DFT results

compound & space group & system & theory & result & experiment \\
\hline
Am2O2BrCl & P4mm & +2% biaxial strain in the (100) plane & DFT-HSE06 & maximum site-projected spin moment 5.976 μB & - \\
monoclinic Bi2 O6 Ru1 Ti1 & C2/m, no. 12 & - & DFT-PBEsol & volumetric mass density 8.964 g cm⁻³; average distance from each atom to its closest neighbor 2.036 Å; lattice parameter along the a axis 5.846 Å; cell length b 5.430 Å; unit-cell parameter c 7.759 Å; conventional-cell β 94.26 degrees & - \\
rhombohedral Al2 Se4 Zn1 & R$\bar{3}$m, no. 166 & +1% (0001) biaxial strain & vdW-DF-C09 & calculated E$_{g}$^dir 1.195 eV & unstrained Al2 Se4 Zn1 (I-4): band gap = 3.5 eV (single crystal, 298 K) \\
orthorhombic Ru1 S2 & Pnnm, no. 58 & - & PBE0 & calculated E$_{g}$^dir 3.009 eV & Ru1 S2 (Pa-3): smallest direct gap = 1.85 eV \\